DFT results

Crystal & Symmetry & Theory & net magnetic moment μ [μB per atom] \\
\hline
CuNiS$_6$ & P2/m & r2SCAN+rVV10 & 0.08 \\
ScNbNi$_2$Sn$_2$ & R3m & r²SCAN & 0.00 \\
In2GeP2 & Imm2 & r²SCAN & 0.00 \\
tolbachite (CuCl2) & C2/m & r2SCAN+rVV10 & 0.00 \\
Cs$_2$Sn$_2$O$_3$ & I2$_1$3 & r2SCAN+rVV10 & 0.00 \\
CuMg$_3$NiO$_5$ & Cm & r2SCAN+U & 0.00 \\
TiFeH4 & Cmcm & r²SCAN & 0.33 \\
Zn2GaHf2N5 & R3m & r²SCAN & 0.00 \\